1. Sn on the Al site at the (101)[010] symmetric tilt grain boundary in θ-CuAl2, 0.92 nm² per solute atom: RPBE (remark: not checked against measurements; a lower structure of the clean boundary exists) Rice-Wang embrittlement energy per solute atom, signed negative for embrittlers and positive for cohesion enhancers, solute at its lowest-energy site on either fracture surface -0.66 eV